Simulation summary

PET-OMAD-S (machine-learned potential) run on InGaAl2Sb2As2 in Cm finished: bulk modulus B0 = 54 GPa